DFT results

When low-density amorphous InGaZnO$_4$ (5.24 g/cm³) with an O vacancy (168-atom sample no. 1) is calculated with HSE06 + transition-state theory with r2SCAN prefactors (remark: a learned potential made the glass; not checked against measurements; corrected for the glass's own relaxation), the log₁₀(D / cm² s⁻¹) at 100 °C for E$_F$ = E$_{CBM}$, including trapping at q = 0 is -23.7, the log₁₀(D / cm² s⁻¹) at 200 °C for E$_F$ = E$_{CBM}$, including trapping at q = 0 is -18.6, the log₁₀(D / cm² s⁻¹) at 300 °C for E$_F$ = E$_{CBM}$, including trapping at q = 0 is -15.4 and the log₁₀(D / cm² s⁻¹) at 400 °C for E$_F$ = E$_{CBM}$, including trapping at q = 0 is -13.1.